N on O's site in amorphous Ga-Zn oxide (Ga:Zn = 1:1), at an O site originally bonded to Ga at 1.85 Å, Ga at 1.86 Å, Ga at 1.87 Å, Fermi level at the conduction band minimum, against ½N2 and ½O2 by DD-PBE0 (remark: a learned potential made the glass; not checked against measurements, and a related check on crystals missed; one site in one model) => formation energy in charge state +1 6.88 eV, formation energy in charge state -1 3.04 eV
interstitially incorporated O2 molecule in amorphous indium-gallium oxide (In:Ga molar ratio of 1:5), relative to O2 gas with EF at the conduction band minimum, for a void-adjacent site whose q = 0 configuration is triplet O2 with neither O metal-bound by HISS (remark: a learned potential made the glass; not checked against measurements, and a related check on crystals missed; without dispersion; one site in one model) => formation energy in charge state 0 0.64 eV, formation energy in charge state -1 -0.28 eV, formation energy in charge state -2 -1.48 eV
atomic H adsorbed on Al/Rh-terminated RhAl(110) precovered with 13.8 H per nm², surface cell area 1.01 nm² by rev-vdW-DF2 (remark: this method missed its lab check on clean surfaces) => E_f [reference species: H2(g)] -0.05 eV, change in E_ads with respect to the pristine surface (positive = less strongly bound) 0.44 eV
Cl at an interstitial site in amorphous In-Zn oxide (In:Zn = 1:2 at. ratio), mean over sites, Fermi level at the conduction band minimum, against ½Cl2 by HSE06 (relaxed in HSE06) (remark: a learned potential made the glass; not checked against measurements) => formation energy in charge state -1 -0.65 eV